- BaRh (110) in Pm3̄m: PBE (remark: perhaps lowered by a distortion) surface energy 0.1 J/m²
- LiSr2Pt in Fm-3m, (111) surface: r2SCAN surface energy 0.1 J/m²
- KAcRh₄As₄ (001) in P4/mmm, different surface termination: r2SCAN+rVV10 surface energy 0.7 J/m²
- MgCuSn in F-43m, (331) surface: r2SCAN surface energy 1.0 J/m²
- Ba2La6Sb7 in Fm-3m, (100) surface: r2SCAN surface energy 0.4 J/m²
- Pd₂ZnH₂ (103) in I4/mmm: PBE surface energy 0.7 J/m²
- L12 YPt₃ (111) in Pm3̄m: PBE surface energy 1.5 J/m²
- ordered Mg₁.₅Hg₀.₅Pd (001) in P4/mmm, different surface termination: r2SCAN surface energy 0.8 J/m²
- Rb2Cd2O3 in C2/m, (110) surface: r2SCAN+rVV10 surface energy 0.6 J/m²
- CsSrCu4Si2 in P63/mmc, (0001) surface, another cut: r2SCAN+rVV10 surface energy 0.7 J/m²
- NiBe3 in Pm-3m, (110) surface, no spin: PBE surface energy 2.4 J/m²
- NaReN2 in P63/mmc, (0001) surface, another cut: r2SCAN (remark: may be polar) surface energy 2.5 J/m²
- L12 ScPt3 in Pm-3m, (221) surface: PBE surface energy 1.9 J/m²
- Ce(NH₂)N (001) in P2₁: r2SCAN+rVV10 surface energy 0.7 J/m²
- ZrMo3 in Pm-3n, (110) surface, another cut: r2SCAN surface energy 2.5 J/m²
- CrB-type VB in Cmcm, (130) surface: PBE surface energy 3.9 J/m²
- Ca₂AcMg₄Ge₄ (110) in Immm: r2SCAN surface energy 0.9 J/m²
- Zn₂SnS₄ (001) in I4̄: r2SCAN+rVV10 surface energy 0.7 J/m²
- La2Ni2In in Cmmm, (111) surface, no spin: r2SCAN surface energy 0.9 J/m²
- Zr₂MoRh (111) in Fm3̄m: r2SCAN+rVV10 surface energy 2.6 J/m²
- Cs2Cu(SH)S in C2/m, (110) surface: r2SCAN+rVV10 surface energy 0.3 J/m²
- K₂Pt₃ (0001) in P3̄m1: r2SCAN+rVV10 surface energy 0.1 J/m²
- Ba3AsO in Pnma, (100) surface: r2SCAN+rVV10 surface energy 0.3 J/m²
- Cs2Pt4CdZn in Pmma, (100) surface: PBE surface energy 0.3 J/m²